Formula; Space group; Theory; Net moment [μB per atom]
YThRu₄; F4̄3m; r2SCAN; 0.00
ZnAl2GeP4; Pmn21; r2SCAN+rVV10; 0.00
KNaBeH₄; P6₃; r2SCAN; 0.00
TlAgCdSe2; P3m1; r2SCAN+rVV10; 0.00
LiPdCu₂; P4/mmm; r2SCAN; 0.00
AlSeBr; P21/c; r2SCAN+rVV10; 0.00
AuOBr; P21/c; r2SCAN+rVV10; 0.00
NaLaSnI₃Br₃; P3; PBE; 0.00
HfSnN2; P4/nmm; HSE06; 0.00
BaAl₆Ge₂; P4/mmm; PBEsol; 0.00
Y2IrGe2; C2/m; r2SCAN+rVV10; 0.00
Rb₂Sr(TeO₃)₂; R3̄; r2SCAN; 0.00
Ta₄Ni₂H₃; P4̄m2; r2SCAN; 0.00
La₂Os₂I; P6₃/mmc; r2SCAN+rVV10; 0.04
Na₂CdSnO₄; P2/m; r2SCAN; 0.00
SrOs₄As₁₂; Im3̄; r2SCAN; 0.00